Computed values

| compound | case | theory | remark | result |
|---|---|---|---|---|
| amorphous In-Ga-Zn-O (In:Ga:Zn = 3:2:1) | O atom (neighbours Ga at 1.86 Å (which has 4 O), Ga at 1.93 Å (5 O), In at 2.28 Å (6 O), In at 2.37 Å (6 O)), sample 8, generated by quenching, no defect introduced | r²SCAN ΔSCF | not checked against measurements; a learned potential made the glass | core-electron binding energy shift ΔCEBE of O 1s from the O mean in the defect-free film 0.42 eV |
| reaction Ti(N(CH3)2)3Cp(g) + 2 SiHCl3(g) → TiSi(s) + SiCl4(g) + 4 C2H4(g) + 3 HCN(g) + 2 H2(g) + 2 HCl(g) | - | RPBE//rev-vdW-DF2 | this method missed its lab check, putting depositions too far uphill | E<sub>elec</sub>(products) − E<sub>elec</sub>(reactants) 7.52 eV; reaction free energy at 200 °C with each gas at 1 bar 0.26 eV; reaction free energy at 300 °C with each gas at 1 bar -1.06 eV; reaction free energy at 400 °C with each gas at 1 bar -2.37 eV |
| α-cristobalite SiO2(101) with 4.9 single silanols per nm² | band of the O-H stretch of weakly hydrogen-bonded OH bonded to Si (one mode per cell) at the reacting site after the step O-Hf(OMe)3* + H2S → O-Hf(OMe)2(SH)* + MeOH (earlier: Hf(OMe)4 monomer binds at O-H and loses OMe as MeOH), 1.6 nm² cell | r²SCAN+rVV10 | such values missed their lab check in r2SCAN+rVV10; the product may have lower forms; rough for a hydrogen-bonded group | anharmonic wavenumber estimated from a Morse potential 3433 1/cm |
| amorphous In-Ga-Zn-O (In:Ga:Zn = 2:1:1) | Ga atom (bonded to 5 O; 3.94 Å from the defect) at an O vacancy (charge 0; the missing O was bonded to 2 In, 1 Ga and 1 Zn; nearest metals Ga at 2.2 Å, Zn at 2.2 Å, In at 2.3 Å, In at 2.6 Å and In at 3.0 Å) | HSE06 on r²SCAN geometries | such values missed their lab check; a learned potential made the glass; includes a lasting rearrangement of the glass | C_Q(⁷¹Ga) 10.1 MHz |